Calculated properties

Calculations on Tc_In in cubic diindium trioxide (charge +3, spin 1/2, on the In site with 6 O at a mean 2.19 Å, about C2 symmetry, nucleus: O with 1 Tc at 1.78 Å and 1 In at 2.40 Å, 1.78 Å from the atom with the most spin, mean of 2 alike) with r2SCAN on HSE06 geometries (remark: the sign means little, as η is near 1) yield a ¹⁷O C_Q of -3.23 MHz.

With harmonic transition-state theory on RPBE//rev-vdW-DF2, we obtain for the reaction Al(CH3)3* → Al(CH3)2* + CH3* on Al/Rh-terminated RhAl(110) precovered with 5.9 Cl per nm² (1.01 nm² cell) (remark: the layer rearranges into a higher form than its reference, and a lower one may exist) a lg(k_rev/s⁻¹) at 300 °C, site-normalised, unit coverages of 7.8 and a base-10 logarithm of the reaction probability per incident gas molecule at 300 °C, if not blocked by the layer of -15.1.

Calculations on the band of the O-H stretch of hydrogen-bonded OH bonded to Si (2 modes per cell) at the reacting site before the step O-Hf(C5H5)(OH)2* + H2O → O-Hf(OH)3* + CpH (earlier: HfCp(NMe2)3 binds at O-H and loses NMe2 as HNMe2, then H2O replaces the grafted group's NMe2 with OH, releasing HNMe2 (twice)) on α-cristobalite SiO2(101) with 4.9 single silanols per nm² (1.6 nm² cell) with r2SCAN+rVV10 (remark: not checked against measurements) yield an infrared band strength per cell for out-of-plane polarisation of 310 km/mol.

Calculations on an O atom (bonded to 3 In at 2.07 to 2.17 Å) in amorphous ternary oxide containing indium and gallium in a mole ratio of 2 to 1 (quenched structure 4, no defects) with LAK on r2SCAN geometries (remark: such values missed their lab check; a learned potential made the glass) yield a nuclear quadrupole coupling constant C_Q of ¹⁷O of 2.96 MHz.

With rev-vdW-DF2 on r2SCAN+rVV10 geometries, we obtain for the reaction Si-O + CH3OH → Si-OCH3 + H-O of one molecule with one Si-O bond in amorphous SiO2 with one OH group to six Si (modelled as Si36O75H6) (at one 1.62 Å bond picked as typical, with the attacked Si bonded to 4 O, and the leaving O to 2 Si at an angle of 128° to the bond) (remark: the same calculation in r2SCAN+rVV10 missed its lab check on reaction energies; the glass is a bond-switching model) a Δ_rE relative to the infinitely separated molecule and glass, negative if exoergic of 0.64 eV.

Calculations on a nearest-neighbor V_Y–Zr_Y pair in cubic yttrium sesquioxide (Ia-3) (charge -2, on the Y site with 6 O at 2.28 Å and the Y site with 6 O at 2.25 to 2.33 Å, atom: O with 1 Zr at 2.08 Å and 2 Y at 2.18 to 2.19 Å, 2.1 Å from the defect) with r2SCAN ΔSCF (remark: such values missed their lab check) yield an O 1s core-level shift relative to the perfect crystal of -0.78 eV, an initial-state contribution to the O 1s core-level shift relative to the perfect crystal of -0.72 eV and a final-state relaxation contribution to the O 1s BE shift from the perfect-lattice value of -0.06 eV.

Calculations on an O atom (bonded to 2 In and 1 Zn; 3.97 Å from the defect) at an O vacancy with one H 2.2 Å away (charge -1; as H on metal; the missing O was bonded to 1 In and 3 Zn; the metals nearest to the vacant site are Zn at 1.6 Å, In at 1.9 Å, Zn at 2.1 Å, Zn at 2.2 Å and Zn at 3.2 Å) in amorphous ternary oxide containing indium and zinc in a mole ratio of 1 to 3 with r²SCAN (remark: not checked against measurements; a learned potential made the glass; the structure isn't a minimum in HSE06; it may ionize in a larger cell; metals trap two of the electrons, and in HSE06 such forms are almost never as stable as charge +1; without the cell's charged background, about 0.2 eV higher per unit of positive charge; with the core hole its sign may differ) yield an O 1s BE shift (initial state only) vs. mean O BE of the defect-free film of -0.42 eV and an initial-state O 1s core-level shift (CLS) from the same atom's binding energy in the pristine structure of -0.17 eV.

With ωB97X-D3(BJ), we obtain for the transition state for gas-phase ligand exchange between Ti(CH3)Cl3 and SiH2I2 to give TiCl3I and SiH2ICH3 (on the S = 0 spin surface) a length of the forming Si–C bond of 2.07 Å and a Mayer bond order between the bond-forming Si and C atoms of 0.70.

With HISS, we obtain for V_O in rutile titanium(IV) oxide (P42/mnm) (overall spin moment 1 μB when the defect charge is +1, 2 μB when it is 0) (remark: depends on the cell's size; such values missed their lab check) an E(q = +1, R_eq of q = 0) − E(q = +1, R_eq of q = +1) of 1.12 eV, a S_HR in charge state +1, from the geometry of charge state 0 of 16, a ħΩ (charge +1, +1/0 configuration coordinate) of 63 meV and a ħΩ (charge 0, +1/0 configuration coordinate) of 59 meV.

Calculations on the reaction Si3H8* → SiH3SiH2* + SiH3* on Si-terminated C54-TiSi2(111) precovered with 15.4 F per nm² (1.36 nm² cell) with harmonic transition-state theory on RPBE//rev-vdW-DF2 (remark: the surface itself rearranges; the layer rearranges into a lower form than its reference; an adsorbed state may be short-lived; it may split as it lands; the layer has a lower arrangement that the search missed; counts from the reactant's rearranged layer; the top may be too high, as its layer is in a higher form than the reactant's; may include a further rebuilding of the surface; only an estimate, as no saddle converged; the reactant is unbound in this method, so this means little) yield a log10 of the forward rate constant in s⁻¹ at 200 °C of -31.1, a log10 of the forward rate constant in s⁻¹ at 300 °C of -24.0 and a log10 of the forward rate constant in s⁻¹ at 400 °C of -18.9.

With HISS, we obtain for an N vacancy with 2 F atoms added near the interface between Al2O3 and Al0.25Ga0.75N(0001) (d = 1.5 Å into Al0.25Ga0.75N, interface 1: Ga-polar Al0.25Ga0.75N(0001)/Al2O3) (remark: one site in one model; one charge is only metastable; includes a wider rearrangement of the stack; the defect moves or rebonds away from this site; the same calculation in HSE06 missed its lab check) an E(+2/+1) − E_V, with E_V of Al0.25Ga0.75N of -0.04 eV.

Calculations on the band of the bend of CH bonded to two C and two Mo (mixed with the C-C stretch of CH bonded to two C and two Mo; the 3rd highest in wavenumber of 7 such; 2 modes per cell) at the reacting site before the step C5H5* → C5H4* + H* (earlier: Cp is adsorbed alone) on Mo(110) (clean) (1.1 nm² supercell) with rev-vdW-DF2 (remark: such values missed their lab check in r2SCAN+rVV10) yield an intensity-weighted band centre (harmonic) of 1196 1/cm.

Calculations on the reaction Ti(NH2)Cp2* → TiCp2(NH)* + H* on N/Ti-terminated TiN(100) with rev-vdW-DF2 (remark: this method puts whole depositions too far uphill) yield a ΔE of reaction with adsorbates at infinite separation of 0.40 eV.

Calculations on an O vacancy with 2 N replacing 2 neighboring O near the a-SiO2/a-InGaZnO4 interface (model 2) (z = 6.6 Å into amorphous InGaZnO4, with z = 0 at interface 1) with HSE06 (remark: one site in one model; a metastable level; the glass itself may hold the carrier; involves a charge at which two N have bonded as N2 or its anion; the defect moves or rebonds away from this site; includes a wider rearrangement of the stack; an unsure charge correction; this method missed its lab check) yield a thermodynamic charge-state transition energy (+3/+2) measured from the valence band top of amorphous InGaZnO4 of 1.69 eV.

Calculations on Li on Al's site next to a vacancy of N in wurtzite AlN (P63mc) (charge -2, spin 1/2, about Cs symmetry, nucleus: Al with 4 N at 1.86 to 1.91 Å, 5.86 Å from the atom with the most spin, mean of 2 alike) with r2SCAN on HSE06 geometries (remark: the isotropic part lacks core polarization) yield an isotropic ²⁷Al HFCC of 16.2 MHz and a ²⁷Al anisotropic hyperfine constant b (A∥ = a + 2b) of 1.42 MHz.

With r²SCAN, we obtain for a free-standing 0.43 nm thick (100) film of W2N (I41/amd) (2 atomic layers, 300 K, current along [001]) (remark: not checked against measurements) a G_ball/W of 5.33 G₀/nm, a specific ballistic conductance G_b/A of 0.961 ×10¹⁵ S/m², a Sharvin conductance per unit area relative to the bulk value of 1.33 and a fraction of bulk conductivity at the same constant scattering time of 1.18.

Calculations on C on O's site next to Ca on Zr's site in monoclinic ZrO2 (P21/c) (charge -1, spin 1/2, on the O site with 3 Zr at a mean 2.09 Å, about C1 symmetry, nucleus: Ca with 6 O at 2.21 to 2.42 Å, part of the defect, 2.99 Å from the atom with the most spin) with HSE06 yield a ⁴³Ca nuclear quadrupole coupling constant of -3.72 MHz, an asymmetry of the EFG tensor of 0.33 and a local spin population from Voronoi analysis of 0.000 electrons.

Calculations on a Si atom (bonded to 3 O at 1.63 to 1.66 Å and 1 Si at 2.56 Å; 1.4 Å from the defect's centre; 3.2 Å into the amorphous SiO2 from the interface) at an O vacancy (charge 0; 2.2 Å into the amorphous SiO2 from the interface) in a stack of SiO2 on Si0.5Ge0.5(001) strained to Si with PBEsol ΔSCF on HSE06 geometries (remark: atoms' shifts narrowly missed their lab check; one small model of the interface; the alloy is an ordered stand-in; the frozen core made Si's shifts 12% too large in test molecules) yield a Si 2p core-level shift relative to the same atom in the defect-free structure of -0.80 eV, an initial-state component of the Si 2p CLS vs. the same atom in the defect-free cell of -0.04 eV and a Si 2p chemical shift due to final-state effects, relative to the same atom in the defect-free system of -0.76 eV.

With BEEF-vdW + harmonic transition-state theory on rescaled rev-vdW-DF2 geometries and vibrations, we obtain for oxygen outdiffusion at the ruthenium (10-11) surface (O coverage 4.5 atoms/nm² (3 per cell), most weakly bound atom moving from its most stable subsurface site (depth ≤ 2.15 Å) to its most stable surface site, the rest staying adsorbed) (remark: not checked against measurements) a log₁₀(k/s⁻¹) at 200 °C of 10.1, a log₁₀(k/s⁻¹) at 300 °C of 10.7 and a log₁₀(k/s⁻¹) at 400 °C of 11.0.

With HSE06, we obtain for interstitial-type H defect near the boundary of non-crystalline HfO2 on non-crystalline SiO2 (depth of 3.4 Å in amorphous SiO2 from interface 1, 1 O neighbor(s) in charge state +1, 1 Si neighbor(s) in charge state -1) (remark: one site in one model; a metastable level; this method missed its lab check) a thermodynamic charge-state transition energy (+1/0) measured from the valence band top of amorphous HfO2 of 5.30 eV, a (+1/0) charge transition level below the CBM of amorphous HfO2 of 0.26 eV, a thermodynamic charge-state transition energy (+1/0) measured from the valence band top of amorphous SiO2 of 6.09 eV, a (+1/0) charge transition level below the CBM of amorphous SiO2 of 1.39 eV, a thermodynamic charge-state transition energy (0/-1) measured from the valence band top of amorphous HfO2 of 2.06 eV and a (0/-1) charge transition level below the CBM of amorphous HfO2 of 3.50 eV.

Calculations on a 6-atom W cluster on bare α-MoO3(010) (lowest form found, unreacted with the surface) with PBEsol (remark: the same calculation in r2SCAN+rVV10 missed its lab check; may include a change of the surface itself; an atom lies within the surface; includes a change of depth between the clusters; a larger cell may hold a lower, longer shape; rests on an intact structure that is metastable against reacting with the surface) yield an E_4 + E_2 − E_N (adsorbed clusters, N the total number of atoms) of -1.83 eV.

Calculations on a neutral As atom on N's site in H-terminated GaN(000-1) (H on 3 of every 4 surface atoms, 1.05 nm² slab cell) with r2SCAN+rVV10 (remark: this method missed its lab check) yield a segregation energy from the fifth atomic layer to a covered site in the top atomic layer (negative if favorable) of -0.67 eV, a segregation energy from the fifth atomic layer to a threefold site in the top atomic layer (negative if favorable) of -2.71 eV and an energy of segregation to atomic layer 3 from atomic layer 5 (negative values favor segregation) of -0.39 eV.

With r²SCAN, we obtain for an O atom (of a hydroxyl; neighbours Zn at 2.07 Å (which has 4 O), Zn at 2.07 Å (4 O), In at 2.45 Å (4 O); H at 0.971 Å; 0.97 Å from the defect) at interstitial H (charge -1; as a hydroxyl; nearest metals Zn at 2.4 Å, Zn at 2.4 Å, Ga at 2.8 Å, In at 2.9 Å and Ga at 3.0 Å) in amorphous 2:1:1 indium-gallium-zinc oxide (remark: not checked against measurements; a learned potential made the glass; it may ionize in a larger cell; metals trap two of the electrons, and in HSE06 such forms are almost never as stable as charge +1; without the cell's charged background, about 0.2 eV higher per unit of positive charge; with the core hole its sign may differ) an O 1s BE shift (initial state only) vs. mean O BE of the defect-free film of -0.09 eV and an initial-state O 1s core-level shift (CLS) from the same atom's binding energy in the pristine structure of 0.05 eV.

With LAK on r2SCAN geometries, we obtain for bulk GaN (P63mc) in which bismuth occupies 6.25% of the nitrogen positions (impurity density 2.7×10²¹ cm⁻³) (neutral dopants in a periodic supercell, undoped r2SCAN lattice parameters, without SOC) (remark: not checked against measurements; the doped cell is a semimetal) a calculated mean energy of the second-lowest impurity band in the gap above the valence band edge of 1.44 eV, a calculated E_min − E_VBM of the second-lowest impurity band in the gap of 1.10 eV, a calculated E_top(second-lowest impurity band, in gap) − E_VBM of 2.79 eV, a filling of the second-lowest impurity band in the gap of 100 %, a fraction on the bismuth atom of the second-lowest impurity band in the gap of 35 % and a localization on the atoms neighbouring Bi of the second-lowest in-gap impurity band of 22 %.

With LAK on r2SCAN geometries, we obtain for an O atom (bonded to 2 In and 3 Zn; to 2 In and 1 Zn without the defect; 3.03 Å from the defect) at an O vacancy holding one H (charge +1; as H on metal; the missing O was bonded to 1 In and 3 Zn; nearest metals Zn at 2.1 Å, Zn at 2.2 Å, Zn at 2.4 Å, In at 2.4 Å and Zn at 3.1 Å) in amorphous ternary oxide containing indium and zinc in a mole ratio of 1 to 5 (remark: such values missed their lab check; a learned potential made the glass) a nuclear quadrupole coupling constant C_Q of ¹⁷O of 3.76 MHz.

With DD-r2SCAN, we obtain for Na_C in carbon (C) (Fd-3m) (overall spin moment 1 μB when the defect charge is -2, 0 μB when it is -3) (remark: an unsure charge correction; such values missed their lab check) an E_em^vert (e⁻ capture, initial q = -2) of 0.45 eV, an optical ionization energy (vertical) for electron detrapping from charge -3 of 0.73 eV, a vertical luminescence energy for valence-band hole capture, initial defect charge -3 of 4.85 eV and a vertical absorption energy for exciting a valence band electron to the defect at charge -2 of 5.13 eV.

Calculations on the gas-phase silylation Ti(CH3)2Cp2 + SiH4 → Ti(SiH3)(CH3)2Cp + CpH with ωB97X-D3(BJ) yield an activation entropy ΔS‡ at 298 K and 1 bar for the singlet pathway from isolated reactants of -179.4 J/(mol K) and a zero-point vibrational energy contribution to the enthalpy of activation from separated reactants along the singlet path of 18.2 kJ/mol.

With r²SCAN, we obtain for vacancy-mediated migration of germanium in molybdenum mononitride (MoN) (Pnma) (substituting for Mo, with an Mo vacancy partner, cell setting b < c < a, rich conditions bounded by the elemental phases or by spontaneous vacancy formation, other compounds neglected) (remark: this method missed its lab check; the perfect host can distort, which makes this less sure; a structure wasn't relaxed in its final electronic state; diffusion in real samples may be far faster) an activation energy of diffusion with equilibrium vacancies, Mo-rich of 2.71 eV and an activation energy of diffusion with equilibrium vacancies, N-rich of 1.69 eV.

With HSE06//r2SCAN+rVV10, we obtain for one Bi atom adsorbed on Si(111) with each topmost Si atom capped by a single F (remark: the same calculation in r2SCAN+rVV10 missed its lab check on barriers; the adatom is metastable, as it's lower once it enters or rearranges the surface; an idealized termination) a lowest hopping diffusion barrier of 0.001 eV.

Calculations on an O atom (bonded to 2 Ga and 2 Zn; 3.51 Å from the defect) at an O vacancy (charge +2; the missing O was bonded to 1 In, 1 Ga and 1 Zn; nearest metals Zn at 1.9 Å, In at 2.2 Å, Zn at 2.5 Å, Ga at 3.1 Å and Zn at 3.4 Å) in amorphous InGaZnO4 cooled from the melt at 270 K/ps with HSE06 on r2SCAN geometries (remark: such values missed their lab check; a learned potential made the glass; includes a lasting rearrangement of the glass) yield a nuclear quadrupole coupling constant C_Q of ¹⁷O of -2.76 MHz.

Calculations on a nearest-neighbor Y_Hf–S_O pair in baddeleyite-type hafnium(IV) oxide (defect charge 0, S = 1/2, O position (3 × Hf, d_avg = 2.08 Å), ~C1 point symmetry) with r2SCAN on HSE06 geometries (remark: this charge is never the stable one) yield a combined contribution of all hafnium atoms to the net spin magnetisation of 0.00 electrons, a combined contribution of all oxygen atoms to the net spin magnetisation of 0.44 electrons, a combined contribution of all sulfur atoms to the net spin magnetisation of 0.54 electrons and a combined contribution of all yttrium atoms to the net spin magnetisation of 0.02 electrons.

With PBEsol on rescaled r2SCAN geometries, we obtain for the V_C–O complex in vanadium(IV) carbide (VC) (Fm-3m) (oxygen with 6 V in its first coordination shell) (remark: not checked against measurements; run without spin, though r2SCAN would give the crystal moments) a binding energy of interstitial oxygen to the vacancy excluding ZPE (positive for attraction) of 2.85 eV and a zero-point-corrected vacancy binding energy E_bind of interstitial O (ZPE from r2SCAN, positive when binding is favorable) of 2.85 eV.